formula, space group, method, ε2^inter(0.5 eV), ε2^inter(0.75 eV), ε2^inter(1 eV), ε2^inter(1.25 eV), ε2^inter(1.5 eV), ε2^inter(2 eV)
LaYRhGe, Amm2, r²SCAN, 17, 22, 21, 20, 19, 19